Relaxed structures from a DFT study of Si3H8 adsorbed on Si-terminated tetragonal WSi2(112) precovered with 9.6 CO per nm²

They can include metastable forms and reference structures, such as a clean host or a free molecule. Learned potentials proposed many of the starting structures, and made any amorphous part.

A slab (C12H8O12Si63W24), relaxed in rev-vdW-DF2 with the first 48 atoms held:
119
Lattice="12.8777 0 0 -3.2607 9.6582 0 0 0 27.5" pbc="T T F"
Si 3.079 3.092 6
Si 9.518 3.092 6
Si -0.154 6.311 6
Si 6.285 6.311 6
Si 3.051 9.531 6
Si 9.49 9.531 6
Si 5.51 2.3 6.67
Si 11.949 2.3 6.67
Si 2.276 5.519 6.67
Si 8.715 5.519 6.67
Si -0.957 8.739 6.67
Si 5.482 8.739 6.67
W 1.479 1.485 7.322
W 7.918 1.485 7.322
W 4.685 4.705 7.322
W 11.124 4.705 7.322
W 1.451 7.924 7.322
W 7.89 7.924 7.322
Si 3.887 0.671 7.973
Si 10.326 0.671 7.973
Si 0.654 3.89 7.973
Si 7.093 3.89 7.973
Si 3.86 7.109 7.973
Si 10.299 7.109 7.973
Si 3.085 3.098 8.643
Si 9.524 3.098 8.643
Si -0.148 6.317 8.643
Si 6.29 6.317 8.643
Si 3.057 9.537 8.643
Si 9.496 9.537 8.643
W 5.493 2.283 9.294
W 11.932 2.283 9.294
W 2.26 5.503 9.294
W 8.699 5.503 9.294
W -0.973 8.722 9.294
W 5.465 8.722 9.294
Si 1.462 1.468 9.946
Si 7.901 1.468 9.946
Si 4.668 4.688 9.946
Si 11.107 4.688 9.946
Si 1.435 7.907 9.946
Si 7.874 7.907 9.946
Si 3.893 0.676 10.616
Si 10.332 0.676 10.616
Si 0.66 3.896 10.616
Si 7.099 3.896 10.616
Si 3.866 7.115 10.616
Si 10.304 7.115 10.616
W 3.043 3.096 11.303
W 9.505 3.113 11.299
W -0.152 6.329 11.345
W 6.262 6.269 11.308
W 9.523 9.507 11.277
W 3.055 9.558 11.343
Si 11.927 2.291 11.912
Si 5.413 2.381 11.87
Si 8.715 5.498 11.9
Si 2.218 5.504 11.966
Si -0.961 8.725 11.954
Si 5.45 8.665 12.081
Si 8.142 1.419 12.494
Si 1.447 1.506 12.619
Si 4.61 4.655 12.696
Si 7.862 7.889 12.691
Si 1.533 8.057 12.682
Si 11.102 4.705 12.766
W 10.455 0.655 13.133
W 3.867 0.791 13.266
W 0.591 3.829 13.253
W 7.123 3.891 13.319
W 10.301 7.097 13.269
W 3.837 7.051 13.357
Si 6.271 1.188 13.826
Si 9.493 9.431 13.806
Si 2.984 3.203 13.942
Si 9.492 3.154 13.94
Si 6.129 6.236 13.876
Si -0.201 7.257 14.145
Si 8.582 5.733 14.547
Si 1.783 5.833 14.469
Si -0.599 2.037 14.688
Si 1.947 0.343 14.94
Si 4.115 9.049 14.921
C 10.447 1.951 15.018
C -0.274 4.35 14.974
C 7.226 6.892 15.147
C 4.219 1.265 15.187
C 6.418 3.794 15.199
C 4.175 6.611 15.273
C 10.297 7.232 15.255
Si 6.417 9.434 15.305
C 2.534 4.495 15.718
C -0.224 8.501 15.707
O 7.218 8.023 15.895
O -0.739 4.706 16
C 0.762 1.503 16.075
O 9.986 1.205 16.17
C 9.119 4.896 16.217
O 4.422 1.486 16.324
O 6.065 3.777 16.305
O 4.403 6.38 16.404
O 10.288 7.365 16.425
O 0.44 8.408 16.698
C 3.409 9.049 16.684
O 2.492 4.073 16.812
O 0.738 1.651 17.259
O 9.174 4.441 17.259
O 3.187 9.163 17.799
H 7.559 2.184 18.303
H 6.208 8.927 18.258
H 8.624 8.962 18.452
H 11.116 2.777 18.576
Si 7.352 9.325 19.144
Si 10.426 1.955 19.615
Si 8.132 2.443 19.66
H 7.845 3.863 20.023
H 7.227 8.52 20.396
H 7.438 1.546 20.633
H 11.043 2.255 20.944

A slab (C12H8O12Si63W24), relaxed in rev-vdW-DF2 with the first 48 atoms held:
119
Lattice="12.8777 0 0 -3.2607 9.6582 0 0 0 27.5" pbc="T T F"
Si 3.079 3.092 6
Si 9.518 3.092 6
Si -0.154 6.311 6
Si 6.285 6.311 6
Si 3.051 9.531 6
Si 9.49 9.531 6
Si 5.51 2.3 6.67
Si 11.949 2.3 6.67
Si 2.276 5.519 6.67
Si 8.715 5.519 6.67
Si -0.957 8.739 6.67
Si 5.482 8.739 6.67
W 1.479 1.485 7.322
W 7.918 1.485 7.322
W 4.685 4.705 7.322
W 11.124 4.705 7.322
W 1.451 7.924 7.322
W 7.89 7.924 7.322
Si 3.887 0.671 7.973
Si 10.326 0.671 7.973
Si 0.654 3.89 7.973
Si 7.093 3.89 7.973
Si 3.86 7.109 7.973
Si 10.299 7.109 7.973
Si 3.085 3.098 8.643
Si 9.524 3.098 8.643
Si -0.148 6.317 8.643
Si 6.29 6.317 8.643
Si 3.057 9.537 8.643
Si 9.496 9.537 8.643
W 5.493 2.283 9.294
W 11.932 2.283 9.294
W 2.26 5.503 9.294
W 8.699 5.503 9.294
W -0.973 8.722 9.294
W 5.465 8.722 9.294
Si 1.462 1.468 9.946
Si 7.901 1.468 9.946
Si 4.668 4.688 9.946
Si 11.107 4.688 9.946
Si 1.435 7.907 9.946
Si 7.874 7.907 9.946
Si 3.893 0.676 10.616
Si 10.332 0.676 10.616
Si 0.66 3.896 10.616
Si 7.099 3.896 10.616
Si 3.866 7.115 10.616
Si 10.304 7.115 10.616
W 3.044 3.074 11.286
W 9.493 3.134 11.296
W -0.148 6.308 11.331
W 6.265 6.265 11.326
W 9.526 9.515 11.331
W 3.046 9.533 11.358
Si 5.44 2.343 11.823
Si 11.905 2.318 11.866
Si 2.25 5.52 11.867
Si -0.938 8.725 11.901
Si 8.702 5.504 11.961
Si 5.463 8.653 12.047
Si 8.116 1.41 12.469
Si 4.637 4.591 12.64
Si 1.456 1.485 12.668
Si 11.079 4.681 12.691
Si 7.822 7.888 12.836
Si 1.527 7.968 12.782
W 10.431 0.69 13.112
W 3.854 0.722 13.283
W 7.102 3.856 13.307
W 0.609 3.936 13.383
W 3.848 7.004 13.4
W 10.421 7.146 13.356
Si 6.244 1.228 13.832
Si 3.066 3.025 13.874
Si 6.119 6.147 13.852
Si -0.115 6.327 13.857
Si 9.42 9.471 13.974
Si 9.345 2.92 14.239
Si 12.075 2.106 14.414
Si 2.5 5.227 14.513
Si 8.62 5.728 14.553
Si -0.845 8.819 14.627
C 7.35 7.069 14.814
Si 4.081 9.061 14.882
C 6.403 3.743 15.184
C 4.129 0.891 15.264
C 0.04 4.283 15.281
C 4.382 6.668 15.292
Si 6.336 9.435 15.321
C 10.031 1.549 15.362
C 10.382 7.083 15.367
C 0.356 7.539 15.415
C 1.154 0.23 15.599
C 9.464 4.426 15.652
O 7.247 8.058 15.776
O 11.283 2.016 15.904
O 6.001 3.7 16.275
C 2.629 4.656 16.283
O 1.123 7.378 16.326
O 4.249 1 16.421
O -0.298 4.498 16.38
O 4.67 6.454 16.423
O 10.383 7.102 16.54
O 1.063 0.936 16.55
C 3.508 9.047 16.689
O 9.639 4.231 16.813
O 2.554 4.301 17.372
H 6.446 9.528 17.585
O 3.301 9.162 17.808
H 7.816 2.277 17.914
H 8.718 9.135 18.337
H 11.42 3.003 18.838
Si 7.368 9.577 18.79
Si 8.236 2.714 19.281
H 7.976 4.176 19.429
Si 10.485 2.119 19.591
H 6.808 8.582 19.754
H 7.399 1.968 20.269
H 10.842 2.141 21.043

A slab (C12H8O12Si63W24), relaxed in rev-vdW-DF2 with the first 48 atoms held:
119
Lattice="12.8777 0 0 -3.2607 9.6582 0 0 0 27.5" pbc="T T F"
Si 3.079 3.092 6
Si 9.518 3.092 6
Si -0.154 6.311 6
Si 6.285 6.311 6
Si 3.051 9.531 6
Si 9.49 9.531 6
Si 5.51 2.3 6.67
Si 11.949 2.3 6.67
Si 2.276 5.519 6.67
Si 8.715 5.519 6.67
Si -0.957 8.739 6.67
Si 5.482 8.739 6.67
W 1.479 1.485 7.322
W 7.918 1.485 7.322
W 4.685 4.705 7.322
W 11.124 4.705 7.322
W 1.451 7.924 7.322
W 7.89 7.924 7.322
Si 3.887 0.671 7.973
Si 10.326 0.671 7.973
Si 0.654 3.89 7.973
Si 7.093 3.89 7.973
Si 3.86 7.109 7.973
Si 10.299 7.109 7.973
Si 3.085 3.098 8.643
Si 9.524 3.098 8.643
Si -0.148 6.317 8.643
Si 6.29 6.317 8.643
Si 3.057 9.537 8.643
Si 9.496 9.537 8.643
W 5.493 2.283 9.294
W 11.932 2.283 9.294
W 2.26 5.503 9.294
W 8.699 5.503 9.294
W -0.973 8.722 9.294
W 5.465 8.722 9.294
Si 1.462 1.468 9.946
Si 7.901 1.468 9.946
Si 4.668 4.688 9.946
Si 11.107 4.688 9.946
Si 1.435 7.907 9.946
Si 7.874 7.907 9.946
Si 3.893 0.676 10.616
Si 10.332 0.676 10.616
Si 0.66 3.896 10.616
Si 7.099 3.896 10.616
Si 3.866 7.115 10.616
Si 10.304 7.115 10.616
W 3.045 3.076 11.292
W 9.496 3.128 11.288
W -0.15 6.306 11.336
W 6.263 6.267 11.318
W 9.523 9.509 11.334
W 3.043 9.536 11.359
Si 5.439 2.351 11.827
Si 11.901 2.314 11.869
Si 2.252 5.522 11.867
Si -0.939 8.722 11.907
Si 8.702 5.488 11.963
Si 5.448 8.656 12.047
Si 8.114 1.418 12.47
Si 1.453 1.483 12.671
Si 4.649 4.609 12.662
Si 11.074 4.678 12.69
Si 7.858 7.899 12.715
Si 1.531 7.968 12.788
W 10.426 0.673 13.117
W 3.854 0.719 13.285
W 7.102 3.873 13.309
W 0.607 3.933 13.385
W 3.855 7.006 13.407
W 10.395 7.152 13.36
Si 6.247 1.225 13.834
Si 3.064 3.019 13.872
Si 6.175 6.227 13.864
Si -0.126 6.321 13.856
Si 9.392 9.449 13.996
Si 9.337 2.898 14.259
Si 12.067 2.1 14.415
Si 2.508 5.218 14.51
Si 8.603 5.73 14.596
Si -0.858 8.824 14.626
Si 4.082 9.059 14.895
C 7.296 6.948 15.076
C 6.327 3.77 15.158
C 4.124 0.888 15.267
C 0.051 4.274 15.289
C 4.342 6.674 15.309
Si 6.344 9.409 15.318
C 10.033 1.526 15.383
C 10.387 7.082 15.37
C 0.344 7.539 15.403
C 1.135 0.226 15.608
C 9.509 4.415 15.641
O 11.287 1.995 15.911
O 7.279 8.068 15.854
O 5.87 3.72 16.226
C 2.635 4.637 16.279
O 1.111 7.375 16.315
O 4.238 0.995 16.424
O -0.275 4.482 16.392
O 4.606 6.466 16.445
O 10.4 7.099 16.542
O 1.056 0.928 16.562
C 3.491 9.049 16.697
O 9.717 4.235 16.799
O 2.558 4.269 17.364
H 7.816 2.29 17.73
H 6.398 9.52 17.703
O 3.273 9.164 17.814
H 8.687 9.276 18.457
Si 10.575 0.001 18.897
H 11.308 3.103 18.934
Si 8.108 2.763 19.119
H 7.801 4.22 19.212
Si 10.332 2.216 19.629
H 6.817 8.673 19.904
H 7.2 2.015 20.043
H 10.568 2.285 21.105

A slab (C12H8O12Si63W24), relaxed in rev-vdW-DF2 with the first 48 atoms held:
119
Lattice="12.8777 0 0 -3.2607 9.6582 0 0 0 27.5" pbc="T T F"
Si 3.079 3.092 6
Si 9.518 3.092 6
Si -0.154 6.311 6
Si 6.284 6.311 6
Si 3.051 9.531 6
Si 9.49 9.531 6
Si 5.51 2.3 6.67
Si 11.949 2.3 6.67
Si 2.276 5.52 6.67
Si 8.715 5.52 6.67
Si -0.957 8.739 6.67
Si 5.482 8.739 6.67
W 1.479 1.485 7.322
W 7.918 1.485 7.322
W 4.685 4.705 7.322
W 11.124 4.705 7.322
W 1.451 7.924 7.322
W 7.89 7.924 7.322
Si 3.887 0.671 7.973
Si 10.326 0.671 7.973
Si 0.654 3.89 7.973
Si 7.093 3.89 7.973
Si 3.86 7.109 7.973
Si 10.298 7.109 7.973
Si 3.085 3.098 8.643
Si 9.524 3.098 8.643
Si -0.148 6.317 8.643
Si 6.29 6.317 8.643
Si 3.057 9.537 8.643
Si 9.496 9.537 8.643
W 5.493 2.283 9.294
W 11.932 2.283 9.294
W 2.26 5.503 9.294
W 8.699 5.503 9.294
W -0.973 8.722 9.294
W 5.465 8.722 9.294
Si 1.462 1.468 9.946
Si 7.901 1.468 9.946
Si 4.668 4.688 9.946
Si 11.107 4.688 9.946
Si 1.435 7.907 9.946
Si 7.874 7.907 9.946
Si 3.893 0.676 10.616
Si 10.332 0.676 10.616
Si 0.66 3.896 10.616
Si 7.099 3.896 10.616
Si 3.866 7.115 10.616
Si 10.304 7.115 10.616
W 9.496 9.544 11.249
W 3.069 3.091 11.335
W 9.499 3.06 11.331
W 6.303 6.304 11.307
W 3.029 9.521 11.304
W -0.168 6.298 11.36
Si 8.785 5.436 11.824
Si 5.49 2.272 11.914
Si 2.251 5.515 11.931
Si -1.007 8.704 11.93
Si 5.431 8.746 11.924
Si 11.93 2.281 11.951
Si 7.898 8.1 12.423
Si 4.684 4.777 12.581
Si 1.401 1.471 12.712
Si 7.904 1.451 12.729
Si 1.439 7.952 12.719
Si 11.105 4.731 12.75
W 10.358 0.704 13.316
W 10.197 7.11 13.275
W 3.916 7.179 13.326
W 3.847 0.691 13.35
W 0.634 3.914 13.373
W 7.055 3.895 13.37
Si 7.672 6.262 13.817
Si 6.283 0.035 13.897
Si 3.036 3.172 13.869
Si 9.527 3.173 13.878
Si -0.115 6.374 13.988
Si -1.26 8.927 14.44
Si 9.242 9.3 14.414
Si 6.126 8.007 14.45
Si 5.334 2.51 14.569
Si 2.323 5.61 14.562
Si 12.085 2.121 14.651
Si 5.223 5.538 14.928
C 9.512 0.776 15.14
C 9.967 6.557 15.194
C 3.467 7.831 15.194
C 3.415 0.919 15.312
C 7.603 3.853 15.309
C 0.557 3.959 15.403
C 10.767 3.221 15.582
C -0.356 7.748 15.686
C 6.098 1.437 15.936
C -0.201 0.726 16.041
C 3.585 4.901 15.958
C 6.126 6.993 16.139
O 9.068 0.863 16.216
O 9.848 6.314 16.325
O 3.272 7.999 16.341
O 3.191 1.088 16.45
O 7.803 3.905 16.455
O 0.564 4.029 16.565
O 10.535 3.616 16.667
O -0.025 7.543 16.794
O 6.227 1.079 17.031
O 3.474 4.42 17.042
O 0.209 0.797 17.152
O 6.509 6.966 17.257
H 7.288 9.422 18.374
H 8.325 2.503 18.844
H -0.732 2.921 19.122
H 9.089 4.672 19.616
Si 7.814 9.65 19.753
Si 9.067 3.211 19.93
H 9.127 8.951 19.882
Si 11.224 2.303 20.123
H 6.847 9.044 20.717
H 8.322 3 21.207
H 11.77 2.579 21.489

A slab (C12O12Si60W24), relaxed in rev-vdW-DF2 with the first 48 atoms held:
108
Lattice="12.8777 0 0 -3.2607 9.6582 0 0 0 27.5" pbc="T T F"
Si 3.079 3.092 6
Si 9.518 3.092 6
Si -0.154 6.311 6
Si 6.285 6.311 6
Si 3.051 9.531 6
Si 9.49 9.531 6
Si 5.51 2.3 6.67
Si 11.949 2.3 6.67
Si 2.276 5.519 6.67
Si 8.715 5.519 6.67
Si -0.957 8.739 6.67
Si 5.482 8.739 6.67
W 1.479 1.485 7.322
W 7.918 1.485 7.322
W 4.685 4.705 7.322
W 11.124 4.705 7.322
W 1.451 7.924 7.322
W 7.89 7.924 7.322
Si 3.887 0.671 7.973
Si 10.326 0.671 7.973
Si 0.654 3.89 7.973
Si 7.093 3.89 7.973
Si 3.86 7.109 7.973
Si 10.299 7.109 7.973
Si 3.085 3.098 8.643
Si 9.524 3.098 8.643
Si -0.148 6.317 8.643
Si 6.29 6.317 8.643
Si 3.057 9.537 8.643
Si 9.496 9.537 8.643
W 5.493 2.283 9.294
W 11.932 2.283 9.294
W 2.26 5.503 9.294
W 8.699 5.503 9.294
W -0.973 8.722 9.294
W 5.465 8.722 9.294
Si 1.462 1.468 9.946
Si 7.901 1.468 9.946
Si 4.668 4.688 9.946
Si 11.107 4.688 9.946
Si 1.435 7.907 9.946
Si 7.874 7.907 9.946
Si 3.893 0.676 10.616
Si 10.332 0.676 10.616
Si 0.66 3.896 10.616
Si 7.099 3.896 10.616
Si 3.866 7.115 10.616
Si 10.304 7.115 10.616
W 3.043 3.098 11.302
W 9.505 3.112 11.299
W -0.153 6.329 11.347
W 6.262 6.269 11.311
W 9.523 9.505 11.276
W 3.055 9.559 11.342
Si 11.928 2.29 11.91
Si 5.413 2.385 11.868
Si 8.714 5.497 11.906
Si 2.218 5.505 11.967
Si -0.962 8.723 11.956
Si 5.451 8.664 12.076
Si 8.143 1.418 12.492
Si 1.446 1.505 12.619
Si 4.613 4.66 12.698
Si 7.865 7.888 12.688
Si 1.534 8.06 12.686
Si 11.103 4.703 12.765
W 10.457 0.652 13.13
W 3.866 0.794 13.262
W 0.593 3.827 13.251
W 7.123 3.893 13.323
W 10.299 7.091 13.274
W 3.838 7.053 13.358
Si 6.269 1.196 13.822
Si 9.496 9.427 13.804
Si 9.494 3.15 13.934
Si 2.983 3.202 13.937
Si 6.13 6.241 13.892
Si -0.198 7.236 14.138
Si 1.789 5.827 14.471
Si 8.57 5.738 14.57
Si -0.596 2.031 14.683
Si 1.951 0.33 14.94
Si 4.123 9.059 14.907
C 10.449 1.946 15.014
C -0.266 4.342 14.977
C 4.205 1.276 15.184
C 6.427 3.782 15.205
C 7.211 6.883 15.187
C 4.156 6.636 15.283
C 10.305 7.214 15.261
Si 6.425 9.434 15.299
C 2.555 4.485 15.706
C -0.205 8.493 15.694
O 7.199 8.028 15.925
O -0.727 4.695 16.006
C 0.766 1.5 16.073
O 9.985 1.205 16.166
C 9.124 4.843 16.224
O 4.402 1.5 16.321
O 6.086 3.751 16.314
O 4.375 6.419 16.418
O 10.301 7.341 16.432
O 0.479 8.402 16.671
C 3.442 9.129 16.68
O 2.523 4.065 16.802
O 9.168 4.334 17.241
O 0.741 1.66 17.254
O 3.257 9.336 17.788
